First-principles data

Within PBEsol, Zn3Ge5Re4O6N10 in R3m is found to have a net moment of 0.00 μB/atom. Al1 Ir1 Pt1 Si3 in R3m, no. 160 was studied in r2SCAN, where its net moment equals 0.00 μB/atom.